We ran r2SCAN+rVV10 on rescaled r2SCAN geometries on a He interstitial defect (He_i) in tungsten mononitride (Pm-3m) (under 1 bar of He, if no compound forms) (remark: not checked against measurements) and found that its log10 of the solubility in He atoms per host atom (100 °C) is -27.7, its log10 of the solubility in He atoms per host atom (400 °C) is -18.6 and its log10 of the solubility in He atoms per host atom (800 °C) is -14.4.